crystal & symmetry & system & method & remark & result & lab value \\
\hline
ScLaSi & I4/mmm & - & DFT-PBEsol & - & electronic density of states near the Fermi level (within about 0.2 eV) 1.245 states/eV per atom & - \\
MnPtCu2 & P4/mmm & - & DFT-r2SCAN & - & minimum optical phonon frequency ω_min at the Γ point (imaginary modes negative) 141.6 1/cm & - \\
NiGa2O4 & Imma & - & DFT-PBEsol & - & cell volume per atom 10 Å³ per atom & - \\
ZnMoO4 & Cmcm & - & WC & doubtful: it includes the strain energy of another functional's geometry & E_f -2.0 eV atom⁻¹ & ZnMoO4 (P-1): formation enthalpy -1139.7 kJ/mol \\
ordered Ba0.8Sr0.2Te & R-3m & - & DFT-r2SCAN & - & lattice parameter along the a axis 4.943 angstrom; unit cell dimension c 60.59 angstrom; calculated density 4.954 g/cm^3; mean nearest-neighbor separation 3.485 angstrom & - \\
AgPdK5O2 & P4/mmm & -1% uniaxial strain along [001] & DFT-PBEsol & - & cell volume per atom 28 Å³ per atom & - \\
Sn3Cu12Sb & Fmm2 & on the lattice of Ag12Sn3Sb & DFT-PBEsol & - & electronic density of states near the Fermi level (within about 0.4 eV) 0.314 states/eV per atom & - \\
Sn & C2/m & - & DFT (LDA) & - & minimum optical phonon frequency ω_min at the Γ point (imaginary modes negative) 28.20 1/cm & - \\
BaCaNH & P63mc & -1.2% uniaxial strain along [0001] & DFT-r2SCAN & - & CBM effective mass 2.54 m₀ & - \\
NpLi4O5 & I4/m & - & DFT-HSE06 & - & calculated E_gap 3.9 eV & - \\
TiAg & I41/amd & - & r2SCAN-L & - & calculated E_gap 0.0 eV & - \\
Pb2H3Br & P-3m1 & - & SevenNet-0 (machine-learned potential) & doubtful: it relaxed to a cell whose proportions differ from the given one's by over 8%; without LO-TO splitting & highest optical phonon frequency at Γ 689 1/cm & - \\